Simulation summary

A neutral vacant titanium site (13-fold site) in tetragonal Ti4FeZn [P4/mmm] (supercell size: 24 atoms, reference: pure elements) was studied in optB86b-vdW (remark: doubtful: it includes the strain energy of another functional's geometry), where its formation energy E_f equals 3.52 eV. Within vdW-DF3-opt1, hexagonal ScV3B8 [P6/mmm] is found to have a density of states within about 0.4 eV of the Fermi energy of 0.309 states/eV per atom. Within r2SCAN+D4, a neutral cadmium antisite on the antimony site in tetragonal La2Cd2PSbO2 [P4mm] (supercell size: 32 atoms, reference: pure elements) (remark: doubtful: it includes the strain energy of another functional's geometry) is found to have a formation energy E_f of 1.89 eV. Within DFT-r2SCAN, the (110) surface of Fe5Pt4Ni [Pmmm] (8.6 Å film) is found to have a total magnetic moment per atom of 1.81 μ_B/atom.